Simulation summary

crystal & space group & system & method & orientationally averaged effective hole mass (harmonic average) [m_0] \\
\hline
monoclinic PoHgSe$_{2}$ & C2/m, monoclinic & isolated sheet, number of layers: 3 & revTPSS & 0.625 \\
orthorhombic Sr$_{4}$SeTe$_{3}$ & Cmmm, orthorhombic & - & HSE & 0.379 \\